monoclinic Ga2O3, S_O–Li_i, charge +1, on the O site with 3 Ga at 1.84 to 1.94 Å, atom: Li with 4 O at 1.77 to 2.18 Å and 3 Ga at 2.29 to 2.61 Å, part of the defect by r²SCAN ΔSCF (remark: such values missed their lab check, which had only other elements) => Li 1s core-level shift with respect to Li_Ga in the -2 charge state 2.17 eV, initial-state Li 1s binding-energy shift with respect to the Li_Ga defect with charge -2 2.65 eV, Li 1s XPS shift due to final-state effects (referenced to lithium substituting for gallium in the -2 charge state) -0.48 eV
monoclinic HfO2 (P21/c), Mg on Hf's site next to interstitial Li, charge -1, atom: Li with 5 O at 1.90 to 2.07 Å, 1 Mg at 2.30 Å and 1 Hf at 2.71 Å, part of the defect by PBEsol ΔSCF on r²SCAN geometries (remark: such values missed their lab check, which had only other elements) => Li 1s core-level shift with respect to Li_Hf in the -3 charge state 0.42 eV